Computed values

crystal  space group  system  theory  result  experimental value
tetragonal Rh3IrAl4  P4/mmm  at 5 GPa  WC  electronic DOS in a window of about ±0.2 eV centered on the Fermi energy 0.287 states/eV per atom  -
monoclinic WInOBr4  C2/m  -4.5% biaxial strain in the (100) plane  BEEF-vdW  electronic DOS in a window of about ±0.2 eV centered on the Fermi energy 0.802 states/eV per atom  -
cubic Mg2Sc6O  Fm-3m  at 4.5 GPa  WC  electronic DOS in a window of about ±0.2 eV centered on the Fermi energy 1.048 states/eV per atom  -
fcc Ni  -  +1.5% uniaxial strain along [111]  DFT-LDA  electronic DOS in a window of about ±0.2 eV centered on the Fermi energy 1.772 states/eV per atom; mean Fermi velocity ⟨vF⟩ 2.697 10⁵ m/s; degree of spin polarisation around EF -79.18 %; highest spin moment of any atom 0.606 μB  unstrained Ni (fcc, Fm-3m): ordered moment 0.6 μB (for Ni, 0 K, neutron diffraction)